Calculated properties

PBE0-D3(BJ) on r2SCAN+rVV10 geometries gives the reaction Si-O + HCl → Si-Cl + H-O of one molecule with one Si-O bond in SiO2 glass (for one representative 1.62 Å Si–O bond, attacked Si coordinated by 4 O, leaving O by 2 Si, Si–O–Si angle 142°) (remark: barely checked against measurements; a learned potential made the glass; probably about 0.2 eV too low, to judge by coupled cluster on molecules) an E_TS (vs. free gas + empty glass) of 1.73 eV and an activation energy relative to the molecule's lowest-energy state next to the bond of 2.07 eV.
rev-vdW-DF2//r2SCAN+rVV10 predicts that the reaction N-[C6H12BO2]* + MoCl5 → N-MoCl4* + [C6H12BO2]Cl at a full inhibitor layer of pinacolborane (bound by HBpin + H* → BC6H12O2* + H2; 1.7 per nm²) on a-Si3N4 surface bearing 4.3 NH2 groups and 4.3 NH groups per nm² (1.16 nm² of surface per supercell) (remark: not checked against measurements; its edge-sharing tetrahedra may be unusually reactive; one patch of a glass that a learned potential made; the slab has a lower form) has an energy of the transition state with respect to the separated reactants of 1.41 eV, an activation barrier from the adsorbed state of 2.18 eV, an energy of the adsorbed products relative to the separated reactants of -0.15 eV and a ΔE, separated reactants → separated products of 0.05 eV.